DFT results

r2SCAN with independent particles and HSE06's gap gives HfTa2O6F2 in Cm (gap: HSE06, wavelength: 589, thickness: 500) an ε_∞ (IPA) of 3.92.
r2SCAN+rVV10 with independent particles and HSE06's gap predicts that Li2Sn3O7 in C2/m, No. 12 (gap: HSE06, wavelength: 589, thickness: 500) has an ε_∞ (IPA) of 3.41.
r2SCAN+rVV10 with independent particles and HSE06's gap predicts that BaHgSe2 in Amm2, No. 38 (gap: HSE06, wavelength: 589, thickness: 500) has an ε_∞ (IPA) of 6.96.
r2SCAN with independent particles and HSE06's gap predicts that PbHfO3 in R3c, No. 161 (gap: HSE06, wavelength: 589, thickness: 500) has an ε_∞ (IPA) of 5.23.
r2SCAN+rVV10 with independent particles and G0W0's gap gives Rb2O2 in Immm, No. 71 (gap: G0W0, wavelength: 589, thickness: 500) an ε_∞ (IPA) of 2.49.
r2SCAN+U with independent particles and HSE06's gap gives Cr3TiO6 in P1, No. 1 (gap: HSE06, wavelength: 589, thickness: 500) an ε_∞ (IPA) of 5.61.
r2SCAN with independent particles and HSE06's gap predicts that Th3P4-type Th3As4 (gap: HSE06, wavelength: 589, thickness: 500) has an ε_∞ (IPA) of 18.89.
r2SCAN+U with independent particles and HSE06's gap predicts that LaCrO4 in P6_222, No. 180 (gap: HSE06, wavelength: 589, thickness: 500) has an ε_∞ (IPA) of 3.71.